First-principles data

According to RPBE, Ru_2 on θ-TaN(0001) terminated by 1 ML NH at the next N sites (most stable configuration found, no reaction with the surface) (remark: the same calculation in r2SCAN+rVV10 missed its lab check; the intact adatom is only metastable; rests on an intact structure that is metastable against reacting with the surface; an idealized termination) has an energy gain per atom on clustering of isolated adatoms (positive if clustering is favorable) of 0.58 eV and a reaction energy for cluster(N) → cluster(N−1) + isolated adatom, all adsorbed of 1.16 eV. According to PBEsol on r2SCAN geometries, Re on Pt's site in PtAl2 [Fm-3m] (rich limits set by the pure elements or spontaneous vacancies, ignoring other compounds) (remark: not checked against measurements) has a heat of solution of bulk rhenium at the Pt-rich limit of 3.57 eV and a heat of solution of bulk rhenium at the Al-rich limit of 0.97 eV. According to PBEsol, polar orthorhombic (Pca21) ZrO2 with Sc on 12.5% of the cation sites and W on 6.25% of the cation sites (stress-free, one quasi-random Zr26Sc4W2O64 cell, single domain, axis 1 the long one and 3 along the polarization as counted from fluorite) (remark: not checked against measurements) has a piezoelectric charge coefficient (d33) of -2.7 pm/V, a piezoelectric charge coefficient (d31) of -5.2 pm/V, a piezoelectric charge coefficient (d32) of -3.2 pm/V, a piezoelectric charge coefficient (d15) of -5.5 pm/V, a piezoelectric charge coefficient (d24) of 8.9 pm/V and a substrate-clamped piezoelectric response d33,f along c of -5.12 pm/V. At the HSE06 level, C_O in HfO₄Zr [Pc] (O site, 2 Hf + 2 Zr neighbours at a mean 2.19 Å, net moment 1 μB at charge -1 and 0 μB at charge -2) (remark: one charge is never the lowest (negative U); such energies were too low in their lab check) shows a vertical luminescence energy for conduction-band electron capture, initial defect charge -1 of 1.65 eV and an optical ionization energy (vertical) for electron detrapping from charge -2 of 3.71 eV. According to PBEsol on r2SCAN geometries, molybdenum interstitial in amorphous MgAl₂O₄ (total charge +3, sample mean over the set of cells) (remark: not checked against measurements; a learned potential made the glass) has an overall barrier to travel 10 Å from the most stable position of 3.20 eV. According to harmonic transition-state theory on RPBE//rev-vdW-DF2, dissociation of adsorbed SiHCl₃ into SiHCl₂* and Cl* on Si-terminated CoSi₂(111) bearing 6.3 CH₂CHCH₂ per nm² (surface cell area 1.12 nm²) (remark: the surface itself rearranges; the search may have missed a lower arrangement of the layer; the barrier may be too low, as DFT didn't follow the whole path; the reactant is unbound in this method, so this means little) has a log10(kf/s⁻¹) at 200 °C of -35.2, a log10(kf/s⁻¹) at 300 °C of -26.9 and a log10(kf/s⁻¹) at 400 °C of -21.1. At the r2SCAN on HSE06 geometries level, the (V_O + Ta_Zr) complex in m-O₂Zr (charge 0, spin 1/2, on the O site with 4 Zr at a mean 2.21 Å, about C1 symmetry, nucleus: Zr with 7 O at 2.05 to 2.27 Å, 3.42 Å from the atom with the most spin) (remark: hardly checked against measurements for such a metal; the isotropic part is numerically unsure by about 3 MHz; the isotropic part lacks core polarization; in a test radical the isotropic part was over 25% off the all-electron value) shows a ⁹¹Zr isotropic hyperfine coupling constant of -5.90 MHz. According to r²SCAN, hcp Ru (101̄3)[12̄10] symmetric tilt grain boundary containing Zr (segregation site: most open Ru, boundary area per solute atom = 0.67 nm²) (remark: this method missed its lab check) has an E_seg relative to a substitutional site in bulk Ru (negative if bound) of -0.98 eV. At the HISS level, a vacancy of O in theta-Al2O3 [C2/m] (on the O site with 3 Al neighbours at a mean 1.79 Å, net spin 1 μB at charge +1 and 0 μB at charge 0, in a metastable form at charge +1) (remark: one charge is never the lowest (negative U)) shows a mass-weighted atomic displacement between the relaxed +1 and 0 charge states of 2.09 amu^½ Å and a peak atomic displacement for the +1/0 charge-state pair of 0.22 Å. At the HSE06 on r2SCAN geometries level, a Zn atom (bonded to 4 O; 3.31 Å from the defect) at an O vacancy holding two H (charge +2; as one H on metal and a hydroxyl; the missing O was bonded to 2 In and 2 Zn; nearest metals In at 1.9 Å, Zn at 2.1 Å, Zn at 2.2 Å, In at 2.6 Å and Zn at 3.7 Å) in amorphous In-Ga-Zn oxide (In:Ga:Zn = 5:1:3) (remark: such values missed their lab check; a learned potential made the glass; the sign means little, as η is near 1) shows a ⁶⁷Zn NQCC (C_Q) of -23.2 MHz. According to r2SCAN with a full core hole, an O atom (neighbours Zn at 1.93 Å (which has 4 O), Zn at 1.95 Å (4 O), Zn at 1.98 Å (4 O), In at 2.29 Å (6 O)) in amorphous In-Zn oxide (In:Zn = 1:1) (defect-free, quenched sample 5, 1 eV broadening, energy scale calibrated to ZnO's measured peak) (remark: such values missed their lab check; a learned potential made the glass) has a rising-edge energy at 0.25 Mb in the O K-edge absorption spectrum of 531.75 eV, an absorption-weighted mean photon energy ⟨E⟩ at the O K edge from 528 to 548 eV of 538.72 eV, a photon energy of the 1st of 4 absorption maxima at the oxygen K edge of 534.2 eV, an O K-edge photoabsorption peak location (no. 2 of 4) of 537.1 eV, an energy of the 3rd of 4 absorption maxima at the oxygen K edge of 542.2 eV and a photon energy of the 4th of 4 absorption maxima at the oxygen K edge of 545.6 eV. At the r²SCAN level, a free-standing 1.16 nm diameter [110] nanowire of cubic Al₂Au [Fm3̄m] (25-atom Al₁₆Au₉ repeat unit) shows a g(EF), electronic density of states per atom at the Fermi level of 0.480 states/(eV atom). According to G0W0@ωB97X-D3(BJ)//ωB97X-D3(BJ), gaseous Cu(hfac)(vtms) (name: (hexafluoroacetylacetonato)(vinyltrimethylsilane)copper) (remark: not checked against measurements) has an EB of occupied level 19 (numbered from the HOMO, degenerate levels grouped) of 15.1 eV, an EB of occupied level 20 (numbered from the HOMO, degenerate levels grouped) of 15.7 eV, an EB of occupied level 21 (numbered from the HOMO, degenerate levels grouped) of 15.8 eV, an EB of occupied level 22 (numbered from the HOMO, degenerate levels grouped) of 15.9 eV, an EB of occupied level 23 (numbered from the HOMO, degenerate levels grouped) of 16.1 eV and an EB of occupied level 24 (numbered from the HOMO, degenerate levels grouped) of 16.8 eV. At the HSE06 level, Si-alloyed polar Pca2₁ Hf₀.₂₅Zr₀.₇₅O₂ with Si on 3.12% of cation sites (fully relaxed Zr₂₄Hf₇SiO₆₄ supercell, one special quasi-random structure) (remark: not checked against measurements) shows an a of 5.282 Å, a unit-cell edge b of 5.038 Å and a c-axis length of 5.065 Å. At the r2SCAN+rVV10 on rescaled rev-vdW-DF2 geometries level, substitutional Ge at the Si site 5.1 Å below the Si/Ti-terminated Ti₅Si₃(0001) surface (remark: the same calculation in rev-vdW-DF2 missed its lab check on pure metals; the slab may have a lower magnetic state; run without spin, though it may be magnetic) shows a substitution energy of Ge for Si relative to bulk Ge and bulk Si of 0.11 eV. At the PBEsol on r2SCAN+rVV10 geometries level, an unsupported (111) thin film of fluorite-structured CeO₂ (Fm-3m) with 5 cation layers (3 O per face in a 51 Å² surface unit cell, each replaced with 2 F) (remark: not checked against measurements) shows a surface energy γ (mean of both faces, relative to the crystal and free HF and H2O at 0 K) of -0.3 J/m², an energy relative to the bulk cubic (fluorite, Fm-3m) phase and free HF and H2O at 0 K of -102.2 meV per cation, an energy of the exchange reaction between the bare film and HF, evolving H₂O, per O replaced by 2 F (negative if exothermic) of -1.218 eV and an abs(E_vac(top face) − E_vac(bottom face)) of 0.00 eV.